First-principles data

DFT-r2SCAN gives an In atom (bonded to 5 O; 3.56 Å from the defect) at an O vacancy holding one H (charge +1; as H on metal; the missing O was bonded to 2 In and 1 Ga; nearest metals Ga at 2.0 Å, In at 2.4 Å, In at 2.7 Å, In at 3.1 Å and In at 3.3 Å) in amorphous multicomponent oxide with In, Ga and Zn cations in a mole ratio of 10:1:1 (remark: such values missed their lab check, which had only other elements; a learned potential made the glass; the sign means little, as η is near 1) a ¹¹⁵In nuclear quadrupole coupling constant (C_Q) of -148 MHz and an asymmetry parameter η of the electric field gradient tensor of 0.96.